{"formula": "one Se atom on a free-standing h-BN sheet, one layer thick, with a Stone–Wales bond-rotation defect", "case": "relaxed defect asymmetric between its two sides, one designated the upper", "xc": "transition-state theory on RPBE-D3(0) on r2SCAN+rVV10 geometries", "remark": "not checked against measurements; bonds of the sheet break open; new bonds form within the sheet; a lower site may be missing; the atom heals the defect; the atom probably desorbs more easily than it passes; rough, by a factor of ten or more; no tunnelling", "log10 k in s⁻¹ for penetration from the landing site, arrival from above, 25 °C": -53.7, "log10 k in s⁻¹ for penetration from the landing site, arrival from above, 400 °C": -17.0}
{"formula": "orthorhombic (Pca2_1) Hf₀.₅Zr₀.₅O₂(001) ferroelectric capacitor with Ta-terminated TaN(111) electrodes at zero bias", "case": "8 cation planes thick, ordered alloy, rock-salt TaN strained to fit the film, abrupt single-domain model, polarization counted from cubic fluorite, with 1 O removed for each outermost cation at its top interface, polarized toward the top interface, planes counted from the interface that the polarization points away from", "xc": "r2SCAN+rVV10", "remark": "not checked against measurements; an electrode reconstructed", "N(EF) in cation plane 1 [per eV per cation]": 0.31, "N(EF) in cation plane 2 [per eV per cation]": 0.016, "N(EF) in cation plane 3 [per eV per cation]": 0.0018, "N(EF) in cation plane 4 [per eV per cation]": 0.00026, "N(EF) in cation plane 5 [per eV per cation]": 0.00054, "N(EF) in cation plane 6 [per eV per cation]": 0.0066}
{"formula": "the reaction Co(CO)3(NO)* → Co(CO)2(NO)* + CO* on Co/Si-terminated CoSi(100) precovered with 3.4 CO per nm²", "case": "1.17 nm² cell", "xc": "harmonic transition-state theory on r2SCAN+rVV10//rev-vdW-DF2", "remark": "the same calculation in rev-vdW-DF2 missed its lab check on clean surfaces' barriers; an adsorbed state may be short-lived; it may split as it lands; no saddle, as the path falls straight to the products; the slab's lower magnetic state isn't used; may be too fast, as any rise to the separated fragments isn't counted; further bonds break past the saddle", "log10 of the forward rate coefficient in s⁻¹ at 200 °C": 12.7, "log10 of the forward rate coefficient in s⁻¹ at 300 °C": 12.7, "log10 of the forward rate coefficient in s⁻¹ at 400 °C": 12.7}
{"formula": "Si(110) slab with H atoms on the remaining surface sites", "case": "band of the bend of SiH bonded to three Si (4 modes per cell) at the reacting site before the step Br* + H* → HBr(g) (at two bonded surface atoms (Ge-Br and Ge-H)), cell area 1.3 nm²", "xc": "r2SCAN+rVV10", "intensity-weighted band centre (harmonic) [cm^-1]": 622, "ω_harm (D in place of H) [cm^-1]": 465}
{"formula": "hydroxylated monoclinic HfO2(001), with 7.6 bridging OH per nm²", "case": "N atom (in C8H25N4Sn; bonded to 2 C and Sn; accepting an H bond from O) of reacted Sn(NMe2)4 (turned into C8H25N4Sn (with H from the slab, on Hf and O)), coverage 0.95 per nm²", "xc": "HSE06 ΔSCF on r2SCAN+rVV10 geometries", "remark": "not checked against measurements; other products may be lower", "shift in N 1s binding energy from that of N bonded to 2 C and Sn in tetrakis(dimethylamido)tin(IV) vapour [eV]": -0.05}
{"formula": "In(OH)₂(H₂O)–AsH₂ + H₃O⁺(aq) (In–As acid hydrolysis, InAs cluster model)", "case": "2 additional explicit water molecules, 1 M etchant, hydrolysis", "xc": "r2SCAN-D4/SMD//B3LYP-D4", "remark": "this method missed its lab check; the metal has fewer neighbors than in many solids, so may react far more easily than its film; the metal may hold too few waters; ωB97M-V's barriers on metals are below measured ones", "Gibbs free energy barrier at 25 °C (largest rise from the reactants or any preceding minimum) [kJ mol⁻¹]": 90.9, "log10 of the reaction rate per bond in 1/s from the Eyring equation at 25 °C with 1 M etchant": -3.1}
{"formula": "a 5-atom Mg cluster on bare CoSi2(111), ending in a Si-Co-Si trilayer", "case": "lowest heaped or upright form", "xc": "r2SCAN+rVV10", "minimum Mg-Mg interatomic distance in the cluster [Å]": 2.93, "nearest-neighbour distance to surface Si [Å]": 2.60, "overall charge state of the cluster from Bader charge analysis [e]": 5.22, "cluster net spin magnetic moment from Hirshfeld analysis [μB]": 0.6, "adhesion energy relative to the free cluster frozen in its supported geometry (positive = bound) [eV]": 10.74}
{"formula": "molybdenum hemicarbide", "sg": "Pbcn", "case": "ζ-Fe₂N-type, axis choice a < c < b, pulled along [100] under uniaxial-stress conditions", "xc": "r²SCAN", "volumetric strain at a tensile strain of 1% [%]": 0.3, "volumetric strain at a tensile strain of 2.5% [%]": 0.8, "volumetric strain at a tensile strain of 5% [%]": 1.6, "volumetric strain at a tensile strain of 7.5% [%]": 2.3, "volumetric strain at a tensile strain of 10% [%]": 3.2, "volumetric strain at a tensile strain of 12.5% [%]": 4.2}
{"formula": "short-circuited W(110)/ZrO₂(001)/W(110) capacitor with a polar Pca2_1 film", "case": "8 cation planes thick, bcc W strained to fit the film, abrupt single-domain model, polarization counted from cubic fluorite, with 1/2 H added for each outermost cation at its top interface, polarized toward the top interface, planes counted from the interface that the polarization points away from", "xc": "r2SCAN+rVV10", "remark": "not checked against measurements", "average Bader charge of the cations in cation plane 1 [e]": 2.46, "average Bader charge of the cations in cation plane 2 [e]": 2.68, "average Bader charge of the cations in cation plane 3 [e]": 2.68, "average Bader charge of the cations in cation plane 4 [e]": 2.68, "average Bader charge of the cations in cation plane 5 [e]": 2.68, "average Bader charge of the cations in cation plane 6 [e]": 2.68}
{"formula": "Mo(110) (clean)", "case": "band of the symmetric W-F stretch of F bonded to Mo and W (mixed with the Mo-F stretch of F bonded to Mo and W; one mode per cell) at the reacting site after the step WF4* → WF3* + F* (earlier: WF6 dissociates at its bond to F, then the fragment gives F to the face), cell area 1.1 nm²", "xc": "PBEsol", "remark": "not checked against measurements; the product may have lower forms", "IIR per cell (E ⊥ surface) [km/mol]": 2.3}
{"formula": "Ga–N bond cleavage in GaCl₂(H₂O)-NHGa(OH)₂(H₂O) (a cluster model of GaN) by H₃PO₄ in aqueous solution", "case": "3 additional explicit water molecules, 1 M etchant, pathway in which the metal first binds the incoming group", "xc": "B3LYP-D4/C-PCM", "remark": "this method missed its lab check; the metal has fewer neighbors than in many solids, so may react far more easily than its film; the metal may hold too few waters; ωB97M-V's barriers on metals are below measured ones; forms with a further bridge, which can be much lower, were left out", "Gibbs free energy at 25 °C of the upper point relative to the lower point (points taken from the ωB97M-V barrier) [kJ mol⁻¹]": 75.8}
{"formula": "Fe(110) surface with an adatom", "case": "reaction Fe* + CH3COOH(g) → Fe(CH3COO)* + 0.5 H2(g) at the added Fe atom (originally bonded to 4 Fe), 1.44 nm² surface cell", "xc": "rev-vdW-DF2//r2SCAN+rVV10", "remark": "not checked against measurements; a state may be metastable", "energy of reaction for ligand uptake [eV]": -1.70}
{"formula": "Rh(hfac)(CO)2 adsorbed on Rh(111) precovered with 11.4 Al per nm²", "case": "1.57 nm² cell, hfac: hexafluoroacetylacetonate", "xc": "r2SCAN+rVV10//rev-vdW-DF2", "remark": "the same calculation in rev-vdW-DF2 missed its lab check on clean surfaces; the surface itself rearranges; it may split as it lands; the layer has a lower arrangement that the search missed; the search may have missed a lower arrangement of the layer; the slab's lower magnetic state isn't used; it binds differently on the clean surface", "weakening of adsorption relative to the clean surface (positive if weaker) [eV]": -1.81}
{"formula": "amorphous SiO₂ at a free-OH density of 1.4 nm⁻²", "case": "ligand transfer O* + PF5 → O-PF4* + F*, which hands F to a top Si atom (originally bonded to 4 O), 1.45 nm² surface cell", "xc": "r2SCAN+rVV10", "remark": "not checked against measurements; one patch of a glass that a learned potential made; the site is in a strained three-membered ring; the surface is metastable, as it has a lower form", "adsorption energy of the reactant in the initial state, negative when bound [eV]": -0.62}
{"formula": "Hf", "sg": "P63/mmc", "case": "interstitial Ir", "xc": "r²SCAN", "remark": "not checked against measurements", "Ir defect formation energy (reference: elemental bulk Ir) [eV]": 0.96}
{"formula": "aluminium nitride", "case": "pair made of Li substituting for Al and C substituting for N, charge -2, spin 1/2, about C3v symmetry, nucleus: N with 4 Al at 1.87 to 1.94 Å, 2.95 Å from the atom with the most spin, mean of 3 alike", "xc": "HSE06", "spin-up minus spin-down p occupation in the atom's PAW sphere [electrons]": 0.023}